Calculated properties

DFT (PBEsol) predicts that neutral Na on the Y site (site 2 of 2) in NaLiY2O4 (No. 4) (32-atom cell, from the pure elements) has a defect formation energy of 8.99 eV.
DFT (PBE) gives pyrite-type palladium diselenide a formation energy of -0.25 eV/atom.
DFT (PBE) gives a (010) slab of m-hafnium(IV) oxide (7.7 Å film) (remark: doubtful: the cell's symmetry or starting geometry may have kept it from a lower structure) an IP of 3.69 eV.
DFT (PBE) predicts that a 2D form of BaZrPCl has a calculated band gap of 0.48 eV.
DFT (r2SCAN) gives an In dopant on a Ga site (6-fold site) in inverse spinel magnesium gallium oxide (No. 74) (1 in 8) a calculated maximum gap around the Fermi energy of 3.176 eV and a calculated energy of the lowest unoccupied state relative to the highest occupied state of 3.176 eV.
DFT (r2SCAN) gives SnGe2SeTe2 (No. 156) a volume of 28.2 Å^3/atom.
r²SCAN+D3(BJ) predicts that a 2D form of ZrSn2S6 (No. 12) (2 layers) has an energy of cleavage of 0.31 J m-2.
DFT (r2SCAN) predicts that a (100) slab of Ga5P2As3 (No. 44) (7.9 Å film) has a conduction band minimum below the vacuum level of 3.95 eV.
optB88-vdW predicts that a (11-20) slab of AlBN2 (about 7 Å thick (on the ordered crystal's own axes)) has a calculated smallest direct gap of 2.469 eV.
PBE0@PBE predicts that the (010) surface of LiInSe2 (Pna21) (8.6 Å film) has a conduction band minimum below the vacuum level of 3.63 eV.
DFT (PBE) gives a C dopant on a N site (site 5 of 6) in GaAl5N6 (No. 156) (5.56% C) a unit cell dimension a of 3.150 Å, a cell length c of 15.26 Å, an average distance from the dopant site to its 4 nearest neighbors of 1.972 Å and a change in average atomic volume of 1.072 %.
MACE-MPA-0 (machine-learned potential) gives ScGaBiAlO6 (No. 146) a bulk modulus B_0 of 139 GPa.